DFT results

crystal, case, method, remark, "removal energy of the most easily removed site found, with surface species providing any ligands [eV]"
"ZrN(100), initially unterminated, after 2.4 N/nm² were exchanged for 3 Cl each", "removal of one surface atom as ZrCl4(g), cell area 0.84 nm²", r²SCAN+rVV10, not checked against measurements; an upper bound, 5.85
Ge(110) with 1 ML on-top H (one per top Ge) and 1.5 O/nm² adsorbed, "removal of one surface atom as GeO(g), cell area 1.36 nm²", HSE06//r²SCAN+rVV10, not checked against measurements; an upper bound, 3.48